DFT results

FeOs [#187] | r²SCAN | calculated band gap: 0.00 eV
Ba2Fe2O5 [#40] | HSE06 | calculated band gap: 3.02 eV
ZrPdB [C2] | r²SCAN | calculated band gap: 0.00 eV
Ba2GeO3 [#166] | r²SCAN | calculated band gap: 2.22 eV
HfAl3Si [#47] | r²SCAN | calculated band gap: 0.00 eV
beta-Fe2O(PO4) [I41/amd] | HSE06 | calculated band gap: 0.00 eV
PbMg2O4 [Pnma] | HSE06 | calculated band gap: 2.18 eV
Hf3BN5 [#143] | r²SCAN | calculated band gap: 0.00 eV
Cs8MoAs14S4 [#5] | HSE06 | calculated band gap: 0.66 eV
Si5P6H14 [#199] | r²SCAN | calculated band gap: 4.02 eV
SrGa2Ge2O8 [#14], start: r²SCAN | GW (G₀W₀@r2SCAN) | calculated band gap: 6.29 eV
BaFeSn [#51] | r²SCAN | calculated band gap: 0.00 eV
Sc2RhIr11Sn2B2 [#8] | HSE06 | calculated band gap: 0.00 eV
InSbTe3 [#160] | HSE06 | calculated band gap: 0.30 eV
CaNiScO4 [P21/c] | r2SCAN+U | calculated band gap: 0.52 eV
K3OsNb2O9 [#63] | HSE06 | calculated band gap: 1.77 eV